formula & space group & functional & result \\
\hline
Rh3PtNi2Al6 & P4mm & r²SCAN & average DOS within approximately ±0.4 eV of the Fermi level 0.370 states/eV per atom \\
AlLi$_6$Pb$_5$ & P3m1, trigonal & LDA & average DOS within approximately ±0.4 eV of the Fermi level 0.330 states/eV per atom \\
CoFe2O4 & Fd-3m & LAK & average DOS within approximately ±0.4 eV of the Fermi level 0.740 states/eV per atom; spin polarization around the Fermi energy 43.55 %; largest local magnetic moment (spin contribution) 2.526 μ_B \\
HfMoN$_3$Zr & P3m1, trigonal & LDA & average DOS within approximately ±0.4 eV of the Fermi level 0.417 states/eV per atom \\